Simulation summary

According to HSE06 on r2SCAN geometries, an O atom (bonded to 2 Ga and 1 Zn; to 1 In and 2 Ga without the defect; 3.92 Å from the defect) at interstitial H (charge -1; as a hydroxyl; nearest metals In at 2.6 Å, Ga at 2.6 Å, Ga at 3.1 Å, In at 3.3 Å and Ga at 3.4 Å) in amorphous InGaZnO4 of low density (5.53 g/cm³) (remark: such values missed their lab check; a learned potential made the glass; metals trap two of the electrons, and in HSE06 such forms are almost never as stable as charge +1) has a quadrupole coupling C_Q of ¹⁷O of 4.89 MHz.